Simulation summary

Al₅Ni₄Rh(101) surface [P4/mmm, #123], 8.5 Å thick film by r²SCAN → mean nearest-neighbour (NN) spacing 2.426 angstrom, film thickness measured between the outermost atomic centers 7.918 angstrom, min. internuclear distance 2.348 angstrom